DFT results

hexagonal Lu6 Sb2 V1 (P$\bar{6}$2m, no. 189), pair: Sb V / PET-OMATPES, in a cluster expansion on structures that the potential relaxed and DFT didn't / antisite concentration at 1000 K from a cluster expansion fitted to a machine-learned potential 0.0 % / ordering energy from an MLIP-based cluster expansion 91 meV per atom
hexagonal Ge2 Ir3 La1 (P6/mmm, no. 191), pair: Ge Ir / PET-MAD, in a cluster expansion on structures that the potential relaxed and DFT didn't / antisite concentration at 1000 K from a cluster expansion fitted to a machine-learned potential 0.0 % / ordering energy from an MLIP-based cluster expansion 281 meV per atom